Within LDA, GaInPAs in P3m1, no. 156 is found to have a lowest optical phonon at the zone centre (negative if imaginary) of 53.44 cm⁻¹.
Within PBEsol, LiAgIn2Te4 in I-4 is found to have a lowest optical phonon at the zone centre (negative if imaginary) of 33.78 cm⁻¹.
Within SevenNet-0 (machine-learned potential), TlYO<sub>3</sub> in R32, no. 155 is found to have a lowest optical phonon at the zone centre (negative if imaginary) of 94.57 cm⁻¹.
WMo2CrN4 in P3m1 was studied in MACE-MPA-0 (machine-learned potential), where its lowest optical phonon at the zone centre (negative if imaginary) equals 100.6 cm⁻¹.
Within PBEsol, Ga<sub>2</sub>AsCl in Pmn2<sub>1</sub>, no. 31 is found to have a lowest optical phonon at the zone centre (negative if imaginary) of 46.47 cm⁻¹.
GeSi3 in P-4m2 (+3% biaxial strain in the (100) plane, other dimensions held) was studied in GFN1-xTB (tight binding), where its lowest optical phonon at the zone centre (negative if imaginary) equals 110.4 cm⁻¹.
Within PBE, TiSiO4 in Cmmm (-0.8% biaxial strain in the (001) plane) is found to have a lowest optical phonon at the zone centre (negative if imaginary) of 69.79 cm⁻¹.
Within SevenNet-l3i5 (machine-learned potential), Nb<sub>3</sub>Hf<sub>5</sub>C<sub>8</sub> in P4mm, no. 99 is found to have a lowest optical phonon at the zone centre (negative if imaginary) of 58.89 cm⁻¹.
TaHf<sub>6</sub>B<sub>7</sub> in C2/m, no. 12 was studied in PET-OMat-S (machine-learned potential), where its lowest optical phonon at the zone centre (negative if imaginary) equals 84.87 cm⁻¹.
Within PBEsol, NbBiNa<sub>2</sub>O<sub>6</sub> in R3, no. 146 is found to have a lowest optical phonon at the zone centre (negative if imaginary) of 57.96 cm⁻¹, a mean electronic relative permittivity of 6.408 and a long-wavelength refractive index (mean over directions) of 2.531.
HgF2 in Fm-3m (at 10 GPa) was studied in PBE+D3(BJ), where its lowest optical phonon at the zone centre (negative if imaginary) equals 230.9 cm⁻¹.
Within PBE, NbTaP<sub>2</sub> in Imm2, no. 44 (+2.4% biaxial (010) strain at constant perpendicular cell length) is found to have a lowest optical phonon at the zone centre (negative if imaginary) of 147.5 cm⁻¹.
omega-phase Ti (at 2 gigapascals) was studied in PBE, where its lowest optical phonon at the zone centre (negative if imaginary) equals 137.9 cm⁻¹.
Se in P3<sub>1</sub>21, no. 152 (biaxially strained by +0.75% in the (0001) plane) was studied in PBE+D3(BJ), where its lowest optical phonon at the zone centre (negative if imaginary) equals 125.6 cm⁻¹.
Within EAM (force field), Ni<sub>3</sub>PtPd<sub>3</sub>Fe in P-4m2, no. 115 is found to have a lowest optical phonon at the zone centre (negative if imaginary) of 101.1 cm⁻¹.
Within rev-vdW-DF2, CdPb<sub>2</sub>I<sub>6</sub> in P3m1, no. 156 is found to have a lowest optical phonon at the zone centre (negative if imaginary) of 14.96 cm⁻¹.
WS<sub>2</sub> in P6<sub>3</sub>/mmc, no. 194 (biaxially strained by +3% in the (0001) plane) was studied in r2SCAN+D3(BJ)-ATM, where its lowest optical phonon at the zone centre (negative if imaginary) equals 22.68 cm⁻¹ and its mean electronic relative permittivity equals 11.18. In experiments on unstrained WS2 (3R, R3m), the electronic permittivity is 6.8 (along c, from reflectance at 0.83 um, at liquid-nitrogen temperature).
Pb2TiZrO6 in P4/mmm was studied in SevenNet-0 (machine-learned potential), where its lowest optical phonon at the zone centre (negative if imaginary) equals -280.8 cm⁻¹.
Within EDIP (force field), hexagonal diamond Si in P6<sub>3</sub>/mmc, no. 194 (+4.5% biaxial (0001) strain at constant perpendicular cell length) is found to have a lowest optical phonon at the zone centre (negative if imaginary) of 172.5 cm⁻¹.
VO<sub>2</sub> in Fm-3m, no. 225 (at 6 gigapascals) was studied in PBEsol, where its lowest optical phonon at the zone centre (negative if imaginary) equals 77.21 cm⁻¹.
Ru<sub>2</sub>YP<sub>2</sub> in I4/mmm, no. 139 was studied in vdW-DF, where its lowest optical phonon at the zone centre (negative if imaginary) equals 93.70 cm⁻¹.
rutile SnO<sub>2</sub> (+1.5% strain applied along the [100] axis) was studied in PBE, where its lowest optical phonon at the zone centre (negative if imaginary) equals 119.3 cm⁻¹.
Within PBE, ZnCdF<sub>4</sub> in Cmmm, no. 65 is found to have a lowest optical phonon at the zone centre (negative if imaginary) of 51.53 cm⁻¹.
RuTiO<sub>4</sub> in P-42<sub>1</sub>m, no. 113 (+1% strain applied along the [001] axis) was studied in SevenNet-0 (machine-learned potential), where its lowest optical phonon at the zone centre (negative if imaginary) equals 102.6 cm⁻¹.